Calculated properties

HSE06 predicts that an interstitial Ti atom in m-hafnium(IV) oxide (total magnetic moment 0 μB for q = +2 and 1 μB for q = +1) (remark: the spin is unsure; a lower electronic state was found; the host also self-traps holes; such energies were too low in their lab check) has a vertical photoluminescence energy for hole capture at charge +1 of 3.28 eV and a vertical absorption energy for exciting a valence band electron to the defect at charge +2 of 5.00 eV.